Computed values

AsCl₂Pr₃S₅ (Cc, #9); r²SCAN; bulk over shear modulus: 2.33; longitudinal sound speed: 4.47 km/s; transverse sound speed: 2.33 km/s; mean sound speed: 2.61 km/s; Debye temperature: 267 K; minimum lattice thermal conductivity: 0.60 W/(m K)
Al₄AuLa (Cmcm, #63); r²SCAN; shear modulus: 55.3 GPa; Young's modulus: 137 GPa; Poisson ratio: 0.24; density: 6.16 g/cm³; hydrostatic bulk modulus: 86.3 GPa; universal anisotropy index: 0.23
As₂BaCu₂MnO₂Sr (I4mm, #107); r²SCAN; states at the Fermi level: 0.29 per eV per atom
C₆H₈O₆ (P2₁, #4); r2SCAN+rVV10; bulk over shear modulus: 1.98; longitudinal sound speed: 4.47 km/s; transverse sound speed: 2.46 km/s; mean sound speed: 2.74 km/s; Debye temperature: 411 K; minimum lattice thermal conductivity: 1.3 W/(m K)
AuMnPSr (P4/nmm, #129); r²SCAN; plasma frequency: 2.26 eV; rms Fermi velocity: 3.27 ×10⁵ m/s; resistivity times mean free path: 41.7 ×10⁻¹⁶ Ω m²; lowest plasma frequency: 0.89 eV; highest plasma frequency: 2.70 eV; resistivity times mean free path along best axis: 31.3 ×10⁻¹⁶ Ω m²
Nb₅Ta₄W (P4/mmm, #123); r²SCAN (remark: metallic, and in good metals electrons carry most of the heat); bulk over shear modulus: 4.00; longitudinal sound speed: 4.53 km/s; transverse sound speed: 1.96 km/s; mean sound speed: 2.22 km/s; Debye temperature: 253 K; minimum lattice thermal conductivity: 0.69 W/(m K)
Ir₃La₂Si₄Ti (P4̄m2, #115); r²SCAN; electrons per atom (filled shells, Ir 5d): 8.1; band centre from the Fermi level (filled shells, Ir 5d): -3.09 eV; electrons per atom (filled shells, Si 3p): 2.8; band centre from the Fermi level (filled shells, Si 3p): -3.50 eV
AgMo₂O₈Yb (I4̄, #82); r²SCAN; electron density of states mass: 18 m_e; effective density of conduction states at 300 K: 1.9e+21 per cm³; distance to the next conduction band of its spin: 2.21 eV; distance to the conduction bottom of the other spin: 2.21 eV; hole mass: 11 m_e; hole density of states mass: 12 m_e
FeGeOS (P2₁2₁2₁, #19); r²SCAN; nearest neighbours (Ge–O): 1.85 Å; nearest neighbours (Fe–O): 1.98 Å; nearest neighbours (Ge–S): 2.32 Å
AgMnSe2 (P3m1); r²SCAN; magnetisation: 0.54 T; spin polarisation at Fermi level: 100 %
Cs₃F₇Ga (P4/mbm, #127); r²SCAN; volume: 20 Å³/atom
Ge₃Ti₃V₂ (P6₃/mcm, #193); r²SCAN; formation energy: -0.7 eV/atom